First-principles data

DD-RSH-CAM predicts that a Li substitutional on Sr in Sr6SnO8 (space group Fm-3m) (remark: further charges may be stable) has a (+1/−1) CTL above the VBM of 2.25 eV and a (+1/−1) CTL below the CBM of 3.44 eV. r2SCAN with HSE06 band edges predicts that a Cu vacancy in LaCuOSe (lanthanum copper oxyselenide) (space group P4/nmm) has a (0/−1) CTL above the VBM of 0.04 eV and a (0/−1) CTL below the CBM of 2.68 eV. PBE0 gives a Mg substitutional on Zr in monoclinic zirconium(IV) oxide (remark: the host may rearrange around Mg_Zr(+1)) a (+1/0) CTL above the VBM of 1.04 eV. r2SCAN+rVV10 with HSE06 band edges predicts that a P substitutional on Se in monoclinic indium(II) selenide has a (+1/−1) CTL above the VBM of 0.23 eV and a (+1/−1) CTL below the CBM of 1.34 eV. r2SCAN with HSE06 band edges predicts that a F substitutional on Se in Cu2HgSiSe2S2 (space group Fmm2) (remark: further charges may be stable) has a (+1/−1) CTL above the VBM of 1.30 eV and a (+1/−1) CTL below the CBM of 0.02 eV. r2SCAN with HSE06 band edges predicts that a Li vacancy in Li8N2Se (space group I41md) (4a site at (0, 0, 0.42)) (remark: further charges may be stable) has a (0/−1) CTL above the VBM of 0.81 eV and a (0/−1) CTL below the CBM of 2.19 eV. hybrid DFT (HSE06) predicts that Ca vacancy in CaHfTi2O7 (space group P-1) (site 2i at 0.0 0.25 0.01) has a (+4/+2) CTL above the VBM of 0.46 eV, a (+4/+2) CTL below the CBM of 4.17 eV, a (+2/+1) CTL above the VBM of 1.20 eV and a (+2/+1) CTL below the CBM of 3.43 eV. hybrid DFT (HSE06) gives an Al substitutional on Mg in ordered Mg0.5Zn0.5S (space group Pmc21) a (+1/0) CTL above the VBM of 3.82 eV and a (+1/0) CTL below the CBM of 0.06 eV. r2SCAN with HSE06 band edges predicts that a Mg-on-La antisite in La2MgTiO6 (lanthanum magnesium titanate) (space group P21/c) (remark: further charges may be stable) has a (+1/−1) CTL above the VBM of 0.90 eV and a (+1/−1) CTL below the CBM of 4.04 eV. hybrid DFT (HSE06) predicts that a vanadium vacancy in beta-divanadium pentoxide (Wyck. 2e, frac. coords [0.74, 0.25, 0.22]) has a (−2/−5) CTL above the VBM of 2.53 eV and a (−2/−5) CTL below the CBM of 0.36 eV. DFT (r2SCAN) gives Hf on Si's site next to N on O's site in alpha-quartz SiO2 (space group P3221) (remark: Hf_Si–N_O(+3) may not be converged) a (+3/+2) CTL above the VBM of -0.70 eV. r2SCAN with HSE06 band edges gives interstitial Cu in orthorhombic YF3 (space group Pnma) (remark: further charges may be stable) a (+3/+2) CTL above the VBM of 1.53 eV, a (+3/+2) CTL below the CBM of 8.73 eV, a (+2/+1) CTL above the VBM of 4.32 eV, a (+2/+1) CTL below the CBM of 5.94 eV, a (+1/−1) CTL above the VBM of 7.61 eV and a (+1/−1) CTL below the CBM of 2.64 eV. r2SCAN with HSE06 band edges gives an interstitial H atom in BaSiO3 (barium metasilicate) (space group P212121) a (+1/−1) CTL above the VBM of 4.29 eV and a (+1/−1) CTL below the CBM of 2.09 eV. r2SCAN+rVV10 with HSE06 band edges gives a Cu vacancy in AgCu2TaSe4 (space group P-42m) a (0/−1) CTL above the VBM of 0.20 eV and a (0/−1) CTL below the CBM of 2.11 eV. PBE0 gives a defect pair of a Ba substitutional on Hf and a N substitutional on O in m-hafnium(IV) oxide (remark: the host may rearrange around Ba_Hf–N_O(+3)) a (+3/+2) CTL above the VBM of 1.63 eV. hybrid DFT (HSE06) predicts that a Tm substitutional on Cd in ordered CdSn0.5Si0.5P2 (space group I-4) (multiplicity 2, Wyckoff letter c, fractional position 0, 0.5, 0.25) (remark: 4f levels left out) has a (+1/0) CTL above the VBM of 1.94 eV and a (+1/0) CTL below the CBM of 0.01 eV. r2SCAN with HSE06 band edges predicts that Mn on Mg's site in K2MgH4 (space group I4/mmm) has a (+3/+1) CTL above the VBM of 0.82 eV, a (+3/+1) CTL below the CBM of 3.69 eV, a (+1/0) CTL above the VBM of 1.85 eV, a (+1/0) CTL below the CBM of 2.66 eV, a (0/−1) CTL above the VBM of 4.48 eV and a (0/−1) CTL below the CBM of 0.03 eV. DD-RSH-CAM predicts that interstitial Ga in MgGa2O4 (space group P4122) (remark: further charges may be stable) has a (+3/+1) CTL above the VBM of 5.17 eV, a (+3/+1) CTL below the CBM of 1.19 eV, a (+1/0) CTL above the VBM of 6.32 eV and a (+1/0) CTL below the CBM of 0.04 eV. hybrid DFT (HSE06) predicts that a N-on-Al antisite in chalcopyrite Ga0.5Al0.5N has a (−1/−2) CTL above the VBM of 4.07 eV and a (−1/−2) CTL below the CBM of 0.16 eV. hybrid DFT (HSE06) gives interstitial H in Al5C3N (space group P63/mmc) a (+1/−1) CTL above the VBM of 1.66 eV and a (+1/−1) CTL below the CBM of 0.65 eV. r2SCAN with HSE06 band edges predicts that the La self-interstitial in La3AgO6 (space group P2/m) (remark: further charges may be stable) has a (+3/+2) CTL above the VBM of 1.20 eV, a (+3/+2) CTL below the CBM of 1.27 eV, a (+2/+1) CTL above the VBM of 1.71 eV and a (+2/+1) CTL below the CBM of 0.76 eV. hybrid DFT (HSE06) gives a Ba substitutional on K in K3ErSi3O8(OH)2 (space group Pnma) (multiplicity 4, Wyckoff letter c, fractional position 0.13, 0.25, 0.08) (remark: 4f levels left out) a (+1/0) CTL above the VBM of 6.44 eV and a (+1/0) CTL below the CBM of 0.10 eV. r2SCAN with HSE06 band edges gives Al on Nb's site in Ba2AlNbO6 (space group Fm-3m) (remark: further charges may be stable) a (−1/−2) CTL above the VBM of 1.30 eV and a (−1/−2) CTL below the CBM of 3.18 eV. r2SCAN with HSE06 band edges gives an Al-on-Sc antisite in ordered Sc0.5Al0.5N (space group Pmc21) (remark: Its formation energy is below zero at every Fermi level, so either the crystal takes up this defect in bulk, or a competing phase that would limit it isn't listed) a (+1/0) CTL above the VBM of 0.14 eV and a (+1/0) CTL below the CBM of 4.09 eV. DD-RSH-CAM predicts that an interstitial H atom in YScO3 (yttrium orthoscandate) (space group Ibca) has a (+1/−1) CTL above the VBM of 4.72 eV and a (+1/−1) CTL below the CBM of 2.22 eV. hybrid DFT (HSE06) predicts that Zr on Er's site in ErCuS2 (space group Pnma) (remark: further charges may be stable; 4f levels left out) has a (+1/0) CTL above the VBM of 1.81 eV, a (+1/0) CTL below the CBM of 0.85 eV, a (0/−1) CTL above the VBM of 2.51 eV and a (0/−1) CTL below the CBM of 0.15 eV. hybrid DFT (HSE06) predicts that an O substitutional on N in C6H5Cu2N5 (space group P21/c) (Wyck. 4e, frac. coords [0.29, 0.06, 0.78]) (remark: further charges may be stable) has a (+1/0) CTL above the VBM of 2.11 eV and a (+1/0) CTL below the CBM of 0.90 eV. hybrid DFT (HSE06) predicts that a vanadium substitutional on Tb in Tb3ONSe2 (space group C2/m) (crystallographic site 4i, (x, y, z) = (0.39, 0, 0.06)) (remark: further charges may be stable; 4f levels left out) has a (+2/+1) CTL above the VBM of 0.86 eV, a (+2/+1) CTL below the CBM of 2.08 eV, a (+1/0) CTL above the VBM of 1.67 eV and a (+1/0) CTL below the CBM of 1.26 eV. hybrid DFT (HSE06) gives interstitial Zr in 1T-ZrSe2 (space group P-3m1) (remark: further charges may be stable) a (+4/+3) CTL above the VBM of 0.82 eV, a (+4/+3) CTL below the CBM of 0.14 eV, a (+3/+2) CTL above the VBM of 0.89 eV, a (+3/+2) CTL below the CBM of 0.08 eV, a (+2/+1) CTL above the VBM of 0.93 eV and a (+2/+1) CTL below the CBM of 0.04 eV. r2SCAN with HSE06 band edges gives K on Mg's site in KMgP3O9 (space group P-6c2) (remark: further charges may be stable) a (0/−1) CTL above the VBM of 1.71 eV and a (0/−1) CTL below the CBM of 5.31 eV. r2SCAN with HSE06 band edges predicts that a Si substitutional on Sb in CsSb(PO4)2 (space group P-3) (remark: further charges may be stable) has a (0/−1) CTL above the VBM of 2.26 eV and a (0/−1) CTL below the CBM of 2.98 eV. r2SCAN with HSE06 band edges predicts that the Cl self-interstitial in Ba5Re3O15Cl (space group P63cm) has a (+1/0) CTL above the VBM of 1.45 eV, a (+1/0) CTL below the CBM of 2.65 eV, a (0/−1) CTL above the VBM of 1.94 eV and a (0/−1) CTL below the CBM of 2.16 eV.